r²SCAN predicts that Sc2MgRh3 [P4/mmm] has an unscreened plasma frequency of 4.9 eV, a Fermi-surface rms of the electron group velocity of 0.69 ×10⁶ m/s, a N(E_F) for both spins of 0.31 per eV per atom, a λ_e-ph of 0.11, a λ_tr of 0.11 and a phonon energy at 50% of the integrated transport EPC strength λ_tr of 17 meV.
r²SCAN predicts that Zr5Si3N [P63/mcm] has an ω_p (E ∥ a) of 2.2 eV and a ħω_p,c of 3.4 eV.
PBEsol+SOC gives Sc2SiTe [R-3m] an unscreened plasma frequency of 2.9 eV, a Fermi-surface rms of the electron group velocity of 0.58 ×10⁶ m/s, an electron–phonon coupling-weighted log-average phonon energy ħω_log of 21 meV, a λ-weighted rms phonon frequency √⟨ω²⟩ of 28 meV, an Eliashberg function moment 2∫ω α²F(ω) dω of 100 meV² and an energy below which phonons contribute 50% of the EPC constant λ of 26 meV.
r²SCAN predicts that In3Se4 [No. 166] has an unscreened plasma frequency of 3.3 eV, a Fermi-surface rms of the electron group velocity of 0.89 ×10⁶ m/s, a N(E_F) for both spins of 0.14 per eV per atom, a λ_e-ph of 0.72, a λ_tr of 0.96 and a phonon energy at 50% of the integrated transport EPC strength λ_tr of 6.2 meV.
PBEsol+SOC gives Li2AgSn [No. 216] an unscreened plasma frequency of 6.5 eV, a Fermi-surface rms of the electron group velocity of 1.02 ×10⁶ m/s, an electron–phonon coupling-weighted log-average phonon energy ħω_log of 13 meV, a λ-weighted rms phonon frequency √⟨ω²⟩ of 22 meV, an Eliashberg function moment 2∫ω α²F(ω) dω of 160 meV² and an energy below which phonons contribute 50% of the EPC constant λ of 14 meV.
r²SCAN gives YbCd2 [P63/mmc] an unscreened plasma frequency of 3.8 eV, a Fermi-surface rms of the electron group velocity of 0.46 ×10⁶ m/s, an electron–phonon coupling-weighted log-average phonon energy ħω_log of 8.8 meV, a λ-weighted rms phonon frequency √⟨ω²⟩ of 9.9 meV, an Eliashberg function moment 2∫ω α²F(ω) dω of 20 meV² and an energy below which phonons contribute 50% of the EPC constant λ of 8.6 meV.
r²SCAN gives YRh2Si [P63/mmc] an unscreened plasma frequency of 3.1 eV, a Fermi-surface rms of the electron group velocity of 0.49 ×10⁶ m/s, a N(E_F) for both spins of 0.27 per eV per atom, a λ_e-ph of 0.30, a λ_tr of 0.32 and a phonon energy at 50% of the integrated transport EPC strength λ_tr of 15 meV.
PBEsol+SOC gives LuAgSn [No. 189] an ω_p (E ∥ a) of 1.6 eV and a ħω_p,c of 2.6 eV.
r²SCAN gives Nb3Ru5B2 [P4/mbm] an ω_p (E ∥ a) of 1.3 eV and a ħω_p,c of 4.4 eV.
r²SCAN gives rocksalt YSb an unscreened plasma frequency of 2.1 eV, a Fermi-surface rms of the electron group velocity of 0.69 ×10⁶ m/s, a N(E_F) for both spins of 0.11 per eV per atom, a λ_e-ph of 0.09, a λ_tr of 0.09 and a phonon energy at 50% of the integrated transport EPC strength λ_tr of 20 meV.
PBEsol+SOC predicts that Ba5Al5Sn [No. 187] has an unscreened plasma frequency of 2.3 eV, a Fermi-surface rms of the electron group velocity of 0.43 ×10⁶ m/s, a N(E_F) for both spins of 0.34 per eV per atom, a λ_e-ph of 0.35, a λ_tr of 0.36 and a phonon energy at 50% of the integrated transport EPC strength λ_tr of 10 meV.
r²SCAN predicts that DyPt4In4 [P63/mmc] has an unscreened plasma frequency of 5.1 eV, a Fermi-surface rms of the electron group velocity of 0.74 ×10⁶ m/s, an electron–phonon coupling-weighted log-average phonon energy ħω_log of 11 meV, a λ-weighted rms phonon frequency √⟨ω²⟩ of 12 meV, an Eliashberg function moment 2∫ω α²F(ω) dω of 50 meV² and an energy below which phonons contribute 50% of the EPC constant λ of 10 meV.
r²SCAN predicts that Ca2ZrIr3 [No. 194] has an unscreened plasma frequency of 3.8 eV, a Fermi-surface rms of the electron group velocity of 0.35 ×10⁶ m/s, an electron–phonon coupling-weighted log-average phonon energy ħω_log of 7.8 meV, a λ-weighted rms phonon frequency √⟨ω²⟩ of 9.3 meV, an Eliashberg function moment 2∫ω α²F(ω) dω of 170 meV² and an energy below which phonons contribute 50% of the EPC constant λ of 6.9 meV.
PBEsol+SOC predicts that LaPtGe2 [Cmcm] has an ω_p (E ∥ a) of 4.6 eV, a plasma energy ħω_p in the b direction of 2.6 eV and a ħω_p,c of 4.4 eV.
When W (Im-3m) is measured, the plasma energy is 6.4 eV and the electron–phonon coupling constant is 0.25 (bcc). PBEsol+SOC gives bcc W an unscreened plasma frequency of 7.0 eV, a Fermi-surface rms of the electron group velocity of 0.89 ×10⁶ m/s, a N(E_F) for both spins of 0.38 per eV per atom, a λ_e-ph of 0.24, a λ_tr of 0.24 and a phonon energy at 50% of the integrated transport EPC strength λ_tr of 20 meV.
r²SCAN gives TiAl2 [No. 141] an unscreened plasma frequency of 3.4 eV, a Fermi-surface rms of the electron group velocity of 0.47 ×10⁶ m/s, a N(E_F) for both spins of 0.31 per eV per atom, a λ_e-ph of 0.17, a λ_tr of 0.18 and a phonon energy at 50% of the integrated transport EPC strength λ_tr of 28 meV.
r²SCAN predicts that TbPdTl [P-62m] has an unscreened plasma frequency of 3.6 eV, a Fermi-surface rms of the electron group velocity of 0.35 ×10⁶ m/s, an electron–phonon coupling-weighted log-average phonon energy ħω_log of 8.6 meV, a λ-weighted rms phonon frequency √⟨ω²⟩ of 10 meV, an Eliashberg function moment 2∫ω α²F(ω) dω of 72 meV² and an energy below which phonons contribute 50% of the EPC constant λ of 9.3 meV.
r²SCAN predicts that Nb5AlP2 [No. 140] has an unscreened plasma frequency of 4.0 eV, a Fermi-surface rms of the electron group velocity of 0.46 ×10⁶ m/s, an electron–phonon coupling-weighted log-average phonon energy ħω_log of 22 meV, a λ-weighted rms phonon frequency √⟨ω²⟩ of 25 meV, an Eliashberg function moment 2∫ω α²F(ω) dω of 320 meV² and an energy below which phonons contribute 50% of the EPC constant λ of 22 meV.
PBEsol+SOC gives HfGe2 [No. 63] an unscreened plasma frequency of 3.4 eV, a Fermi-surface rms of the electron group velocity of 0.51 ×10⁶ m/s, a N(E_F) for both spins of 0.30 per eV per atom, a λ_e-ph of 0.35, a λ_tr of 0.36 and a phonon energy at 50% of the integrated transport EPC strength λ_tr of 16 meV.
r²SCAN predicts that Hf4GaGe [No. 97] has an ω_p (E ∥ a) of 3.1 eV and a ħω_p,c of 4.4 eV.
r²SCAN gives BaCuSn2 [No. 63] an ω_p (E ∥ a) of 4.7 eV, a plasma energy ħω_p in the b direction of 2.6 eV and a ħω_p,c of 4.9 eV.
r²SCAN predicts that Ti7TaC8 [No. 225] has an unscreened plasma frequency of 4.5 eV, a Fermi-surface rms of the electron group velocity of 0.70 ×10⁶ m/s, a N(E_F) for both spins of 0.16 per eV per atom, a λ_e-ph of 0.30, a λ_tr of 0.34 and a phonon energy at 50% of the integrated transport EPC strength λ_tr of 63 meV.
PBEsol+SOC gives ZrTa2N [No. 129] an unscreened plasma frequency of 4.3 eV, a Fermi-surface rms of the electron group velocity of 0.41 ×10⁶ m/s, a N(E_F) for both spins of 0.62 per eV per atom, a λ_e-ph of 0.48, a λ_tr of 0.53 and a phonon energy at 50% of the integrated transport EPC strength λ_tr of 15 meV.
r²SCAN predicts that Mo8P5 [Pm] has an unscreened plasma frequency of 2.9 eV, a Fermi-surface rms of the electron group velocity of 0.29 ×10⁶ m/s, an electron–phonon coupling-weighted log-average phonon energy ħω_log of 18 meV, a λ-weighted rms phonon frequency √⟨ω²⟩ of 24 meV, an Eliashberg function moment 2∫ω α²F(ω) dω of 350 meV² and an energy below which phonons contribute 50% of the EPC constant λ of 18 meV.
r²SCAN gives CaCoSi [No. 129] an ω_p (E ∥ a) of 3.6 eV and a ħω_p,c of 4.3 eV.
r²SCAN gives WAl5 [No. 182] an unscreened plasma frequency of 4.0 eV, a Fermi-surface rms of the electron group velocity of 0.78 ×10⁶ m/s, a N(E_F) for both spins of 0.15 per eV per atom, a λ_e-ph of 0.16, a λ_tr of 0.17 and a phonon energy at 50% of the integrated transport EPC strength λ_tr of 27 meV.
PBEsol predicts that Co4Pd3 [No. 139] has a Drude plasma energy ħω_p in the majority-spin channel of 5.1 eV, a majority-spin density of states at the Fermi level of 0.17 per eV per atom, a majority-spin electron–phonon coupling constant λ of 0.10, an electron–phonon transport coupling constant λ_tr for majority-spin carriers of 0.09, a plasma frequency of the minority-spin carriers of 3.7 eV and a N(E_F) for minority spin of 0.75 per eV per atom.
r²SCAN predicts that Zr3Ga5 [Cmcm] has an unscreened plasma frequency of 3.1 eV, a Fermi-surface rms of the electron group velocity of 0.44 ×10⁶ m/s, a N(E_F) for both spins of 0.34 per eV per atom, a λ_e-ph of 0.32, a λ_tr of 0.33 and a phonon energy at 50% of the integrated transport EPC strength λ_tr of 16 meV.
r²SCAN predicts that V3C2 [No. 167] has an unscreened plasma frequency of 3.7 eV, a Fermi-surface rms of the electron group velocity of 0.27 ×10⁶ m/s, an electron–phonon coupling-weighted log-average phonon energy ħω_log of 30 meV, a λ-weighted rms phonon frequency √⟨ω²⟩ of 40 meV, an Eliashberg function moment 2∫ω α²F(ω) dω of 1200 meV² and an energy below which phonons contribute 50% of the EPC constant λ of 27 meV.
PBEsol+SOC gives Pd2PtAg [Cmmm] an ω_p (E ∥ a) of 5.2 eV, a plasma energy ħω_p in the b direction of 5.2 eV and a ħω_p,c of 6.5 eV.
PBEsol predicts that Mn3Co20B6 [No. 225] has a Drude plasma energy ħω_p in the majority-spin channel of 1.4 eV, a majority-spin electron–phonon coupling constant λ of 0.41, an electron–phonon transport coupling constant λ_tr for majority-spin carriers of 0.43, a plasma frequency of the minority-spin carriers of 1.0 eV, a N(E_F) for minority spin of 0.62 per eV per atom and a λ_ep (minority spin) of 0.63.
PBEsol+SOC gives La2Rh2Au [Cmmm] an unscreened plasma frequency of 3.4 eV, a Fermi-surface rms of the electron group velocity of 0.36 ×10⁶ m/s, an electron–phonon coupling-weighted log-average phonon energy ħω_log of 8.5 meV, a λ-weighted rms phonon frequency √⟨ω²⟩ of 10 meV, an Eliashberg function moment 2∫ω α²F(ω) dω of 83 meV² and an energy below which phonons contribute 50% of the EPC constant λ of 8.9 meV.